Calculated properties

Formula	Case	Method	(+1/0) thermodynamic transition level above the valence band edge [eV]	Pressure coefficient of the energy separation from the VBM up to the (+1/0) level [meV/GPa]	d(EC − ET)/dp, +1/0 level [meV/GPa]
silicon	H_i-C_Si pair, lowest-energy structure taken separately for each charge	DD-r2SCAN	0.13	-2	-15